Simulation summary

## trigonal AlVW (P3m1, no. 156), (112̄0) face, t_film = 8.7 Å
vdW-DF-C09 results
remark: doubtful: it includes the strain energy of another functional's geometry
surface formation energy: 2.97 J/m2

## tetragonal AsAu₂O₈P (P4̄, no. 81)
rSCAN results
formation energy per atom: -1.10 eV per atom

## rhombohedral Cd₄S₃SnTe₂ (R3m, no. 160), (112̄0) face, t_film = 4.1 Å
DFT (r2SCAN) results
remark: doubtful: the cells may differ in a second way, such as a distortion that only some of them made, so their differences needn't come from the stated change
surface formation energy: 0.14 J/m2

## orthorhombic Cu₁₁NiPt₄ (Fmmm, no. 69), Mg substituting for Cu (site 5 of 5), 1 of 22 replaced
SCAN+rVV10 results
D(E) averaged from about 0.4 eV below to about 0.4 eV above EF: 0.592 states/eV per atom